{"formula": "LaAcO2Te", "sg": "I4mm, No. 107", "xc": "r²SCAN", "net spin moment [μB/atom]": 0.00}
{"formula": "Sr2GaNbO6", "sg": "Fm-3m", "xc": "r²SCAN", "V/N [A^3/atom]": 12.3}
{"formula": "Re2OsSi2", "sg": "I4/mmm, No. 139", "xc": "linear response in r²SCAN", "electron-phonon coupling constant λ (r2SCAN)": 0.41}
{"formula": "Ba3Nb6Si4O26", "sg": "P31m", "xc": "PBE0", "ΔE_f [eV atom⁻¹]": -2.99}
{"formula": "NaNO2 (sodium nitrite)", "sg": "Imm2, No. 44", "xc": "r²SCAN", "computed minimum direct band gap [eV]": 3.02, "experiment": "optical gap 3.14 eV (293 K)"}
{"formula": "BaBiI", "sg": "I4/mmm", "xc": "r²SCAN+rVV10", "ρ [g/cc]": 6.81, "atomization energy per atom [eV atom⁻¹]": 3.57, "N(E_F) [per eV per atom]": 0.145}
{"formula": "CaSb2Br2", "sg": "R-3m", "xc": "rev-vdW-DF2", "ΔE_f [eV atom⁻¹]": -1.21}
{"formula": "K6PdTe2", "sg": "P-6", "xc": "r²SCAN+rVV10", "net spin moment [μB/atom]": 0.00}